Calculated properties

## NbAsS [Immm], +3% uniaxial strain along [001]
rev-vdW-DF2 results
min. optical phonon freq. at Γ (imag. as negative): 18.66 1/cm

## Ga$_{3}$Al$_{3}$B$_{2}$As$_{8}$ [R3m]
DFT-PBEsol results
min. optical phonon freq. at Γ (imag. as negative): 32.92 1/cm
directionally averaged lattice thermal conductivity κ$_{L}$ at 300 K: 16.92 W/m-K
in-plane (⊥ c) lattice thermal conductivity at 300 K: 20.07 W/m-K
lattice contribution to the c-axis thermal conductivity at 300 K: 10.60 W/m-K
average lattice thermal conductivity of the isotopically pure crystal at 300 K: 17.15 W/m-K